Computed values

At the MACE-MPA-0+D3(BJ) (machine-learned potential) level, a sheet of Cd3MgSn4O8 (remark: doubtful: the cell and its end members may not have kept one structure) shows a mixing enthalpy ΔH_mix with respect to SnCdO2 and SnMgO2 in the same 2D structure of -2.263 meV atom⁻¹.